Calculations on As5Ga2In4P [C2] with SevenNet-0 (machine-learned potential) yield a bulk modulus of 48 GPa.